First-principles data

Tl2Ba2GeSe5 [P-1] | r²SCAN | net magnetization: 0.00 μ_B/atom
Cu8In6RhSnO16 [P1] | r²SCAN (remark: the magnetic order is undecided) | net magnetization: 0.03 μ_B/atom
NiCoTe3 [R-3m] | r2SCAN+rVV10 | net magnetization: 0.00 μ_B/atom
BaCaPtAs2 [P21] | r²SCAN | net magnetization: 0.00 μ_B/atom
HfInBiSe [Cmm2] | r2SCAN+rVV10 | net magnetization: 0.00 μ_B/atom
LaBiFe2O6 [R3] | HSE06 | net magnetization: 0.00 μ_B/atom
VFe [I4/mcm] | r²SCAN | net magnetization: 0.00 μ_B/atom; vs observed: VFe (CuZn type, Pm-3m): saturation moment per atom = 0.49 μB (0 K, ordered state)
CsFeSiO4 [Imm2] | r²SCAN | net magnetization: 0.00 μ_B/atom